Simulation summary

4H-silicon carbide (space group P6_3mc, #186), Cl atom occupying a C lattice site paired with a B atom occupying a C lattice site, 4H polytype, charge +1, spin 1/2, on the hexagonal site of C and the quasi-cubic site of C, about Cs symmetry, nucleus: Cl with 4 Si at 2.24 to 2.49 Å, part of the defect, 2.49 Å from the atom with the most spin by HSE => quadrupolar coupling constant CQ of chlorine-35 12.1 MHz, asymmetry of the EFG tensor 0.41, Voronoi spin population of the atom 0.016 electrons, atomic s spin population ρs (PAW sphere) 0.005 electrons, Np↑ − Np↓ in the atom's PAW sphere 0.005 electrons, d-orbital spin population in the atom's PAW sphere 0.002 electrons